AlBBaF2O3 (P-62c, hexagonal), substitutional phosphorus impurity at the oxygen site, 1 out of 18 by DFT (PBEsol) => substitutional energy 7.81 eV
MgMoN2 (P63/mmc), V substituting for Mg, 1 in 8 by r2SCAN meta-GGA => net μ_spin per cell 3 μ_B, largest local magnetic moment (spin contribution) 2.189 μ_B
Cs2ZnSnTe4 (I-42m) by r2SCAN meta-GGA => bulk modulus B 17 GPa
CsFeH6MgRb (P3m1, trigonal) by DFT (PBEsol) (remark: doubtful) => electron effective mass m* 1.08 m₀